DFT results

Calculations on adsorbed WCl5 on β-Si3N4(0001) with surface densities of 6.0 nm⁻² NH2 and 6.0 nm⁻² NH (molecular adsorption, coverage 0.67 nm⁻²) with r2SCAN+rVV10 yield a shortest bond from adsorbate W to surface N of 2.28 Å, a shortest hydrogen bond (N-H···Cl, from the surface's H to the acceptor) of 2.39 Å and a largest change in W-Cl bond length on adsorption of 0.111 Å.